DFT results

According to r²SCAN+rVV10 with HSE06 band edges, the layered hexagonal MgMoN2(10-12)/cubic indium phosphide (100) interface has a valence offset (film less substrate) of 0.501 eV and a conduction offset (film less substrate) of 0.398 eV.